Simulation summary

When CdHgAs4 (space group F222) is calculated with PET-OMat-S (machine-learned potential), the energy relative to the composition-weighted average of CdAs2 and HgAs2 in their I4122 forms is 4.222 meV atom⁻¹.

When ordered Cd0.75Hg0.25As2 (space group C222) is calculated with r²SCAN, the energy relative to the composition-weighted average of CdAs2 and HgAs2 in their I4122 forms is 3.332 meV atom⁻¹.

When ordered Cd0.25Hg0.75As2 (space group C222) is calculated with PBEsol, the energy relative to the composition-weighted average of CdAs2 and HgAs2 in their I4122 forms is 3.148 meV atom⁻¹.